HgCdTe₂ (mercury cadmium telluride) (space group R3m, rhombohedral); PBEsol0 (remark: doubtful: it includes the strain energy of another functional's geometry); relative energy vs. P4̄m2 ordering -0.746 meV atom⁻¹
AlGaAs₂ (aluminum gallium arsenide) (space group F4̄3m, cubic); PBE; relative energy vs. P4̄m2 ordering -0.876 meV atom⁻¹
Al₂PSb (space group R3m, rhombohedral); PBE; relative energy vs. P4̄m2 ordering 14.81 meV atom⁻¹
Zr₃HfO₈ (zirconium hafnium oxide) (space group C2/c, monoclinic); PBE (remark: doubtful: it includes the strain energy of another functional's geometry); relative energy vs. P4̄m2 ordering 0.063 meV atom⁻¹
In₃AlP₄ (indium aluminum phosphide) (space group I2₁2₁2₁, orthorhombic); PET-OMat-S (machine-learned potential); relative energy vs. P4̄m2 ordering -6.994 meV atom⁻¹
HfZrO₄ (hafnium zirconium oxide) (space group I4₁md, tetragonal); SevenNet-l3i5 (machine-learned potential); relative energy vs. P4̄m2 ordering -1.087 meV atom⁻¹
Mg₂SSe (space group R3m, rhombohedral); r2SCAN; relative energy vs. P4̄m2 ordering 2.466 meV atom⁻¹
Al2PAs (space group Ima2); PBEsol; relative energy vs. P4̄m2 ordering 0.727 meV atom⁻¹; direction-averaged hole mass m_h (harmonic mean) 0.289 mₑ
SnSi₃Ge₄ (space group I4̄2m, tetragonal); LDA (remark: doubtful: it includes the strain energy of another functional's geometry); relative energy vs. P4̄m2 ordering -7.819 meV atom⁻¹